Calculated properties

With r2SCAN, we obtain for Mg5InGa (C2/m) a width of the hyperbolic range of photon energy of 0.00 eV, a chroma C* of 2, a lightness L* of 90, a redness a* of 1, a yellowness b* of -2 and a least plasma energy over polarisations of 4.85 eV.
Calculations on BaGaH (R-3m) with r2SCAN yield a net magnetic moment of 0.00 μB/atom.
Calculations on BrHgRb (P4/nmm) with HSE06 yield a formation energy of -1.13 eV/atom.
With r2SCAN, we obtain for CsLuO2 (Ima2) (remark: without LO-TO splitting) a highest zone-center phonon frequency of 724 cm-1.
Calculations on CuDy3GeSe7 (P6_3) with r2SCAN yield a density of 6.99 g/cm³ and an energy above competing phases of 7 meV/atom. Experiment gives it a density of 7.118 g/cm³ (hexagonal, single crystal, calculated from X-ray cell).
Calculations on Br3GeNa (R3c) with r2SCAN yield an electronic permittivity of 3.80.
With r²SCAN+rVV10, we obtain for Cd2Ga5As5I4 (Imm2) a mean electron effective mass of 0.14 m_e.
Calculations on AgAsNa2 (Cmcm) (gap: HSE06, wavelength: 589, thickness: 500) with r²SCAN+rVV10 with independent particles and HSE06's gap yield an electronic permittivity by independent particles of 9.84.
Calculations on Rb2SrH2F2 (I4/mmm) with r²SCAN+rVV10 yield a volume of 23.0 Å³/atom.
With r²SCAN+rVV10, we obtain for Li2MgSnTe4 (Pmn2_1) a density of 4.25 g/cm³ and a cohesive energy of 3.06 eV/atom.
With r²SCAN+rVV10 with independent particles and HSE06's gap, we obtain for Na2Se5Si2 (Cmcm) an absorption coefficient at 589 nm of 0.00 per μm.
With PBEsol, we obtain for Ac2BrNi2 (P-6m2) a phonon-limited resistivity at 300 K along the best direction of 50.62 μΩ cm, a ratio of the highest to the lowest resistivity by direction of 8.21, a phonon-limited resistivity at 77 K by Ziman's formula of 14.83 μΩ cm, a rise of the phonon-limited resistivity with temperature at 300 K of 0.35 % per K, a Drude lifetime of the electrons at 300 K of 9.8 fs and a plasma energy in PBEsol of 2.64 eV.
With a learned potential, harmonic, on a structure that the potential relaxed and DFT didn't, we obtain for HK2O4Ta (Cm) a lowest optical phonon at Γ (negative if imaginary) by a learned potential of 67 cm⁻¹, a highest phonon at Γ without the LO shift by a learned potential of 3885 cm⁻¹, a lowest phonon among the waves that double the cell (negative if imaginary) by a learned potential of -15 cm⁻¹ and a top of the phonon spectrum by a learned potential of 3886 cm⁻¹.
With r2SCAN, we obtain for MgIrSb (F-43m) a density of 9.35 g/cm³, an energy above competing phases of -13 meV/atom, a cohesive energy of 4.24 eV/atom and a states at Fermi level of 0.57 per eV per atom.
Calculations on InLuNi2 (Fm-3m) with PBEsol, at 300 K with vibrations yield a volume at 300 K with vibrations by PBEsol of 16.00 Å³ per atom.
With Boltzmann equation in PET-MAD, on a structure that the potential relaxed and DFT didn't, we obtain for CaHgO6Sn2 (P2_1/m) (temperature: 300) a mean lattice thermal conductivity at 300 K by the Boltzmann equation in a learned potential of 3.54 W/(m K), a lattice thermal conductivity in its best direction at 300 K by the Boltzmann equation in a learned potential of 4.24 W/(m K), a lattice thermal conductivity in its worst direction at 300 K by the Boltzmann equation in a learned potential of 3.00 W/(m K), a ratio of the best direction's lattice thermal conductivity to the worst's at 300 K by the Boltzmann equation in a learned potential of 1.41, a mean lattice thermal conductivity with one isotope of each element at 300 K by the Boltzmann equation in a learned potential of 3.57 W/(m K) and a mean width of the phonons, as a share of their frequency, at 300 K by the Boltzmann equation in a learned potential of 2.2 %.
With vdW-DF-cx, we obtain for INbO2 (Ama2) a net magnetic moment of 0.00 μB/atom.
With r²SCAN+rVV10, we obtain for BaI6Tl4 (C2/m) a formation energy of -1.05 eV/atom.
Calculations on AgTi3S6 (R-3) with r²SCAN+rVV10 yield a least plasma energy over polarisations of 1.30 eV, a share of sunlight that a flat surface absorbs of 65 %, a plasmonic quality −ε1/ε2 at 633 nm of 0.00 and a reflectance at 633 nm of 33 %.
With r²SCAN+rVV10, we obtain for Tl2SeBr4Cl2 (I4/mmm) a mean mass of the heavier carrier of 1.57 mₑ.
Calculations on B2 rhodium aluminide (element: Rh) with r²SCAN, with a core hole yield a mean Rh 3d5/2 binding energy with a core hole of 307.69 eV and a range of the Rh 3d5/2 binding energies over the sites of 0.00 eV.
With r2SCAN, we obtain for NaLiRe2N4 (P-3m1) a net magnetic moment of 0.00 μB/atom.
With r2SCAN, we obtain for ScO (Pm-3m) a net magnetic moment of 0.16 μB/atom.
Calculations on S4SnZr (P-3m1) (gap: HSE06, wavelength: 589, thickness: 500) with r²SCAN+rVV10 with independent particles and HSE06's gap yield a spread of the onset of absorption between polarisations of 0.02 eV, an absorption coefficient at 589 nm of 0.00 per μm, a limiting solar efficiency of a film 500 nm thick of 8.3 % and an electronic permittivity by independent particles of 7.62.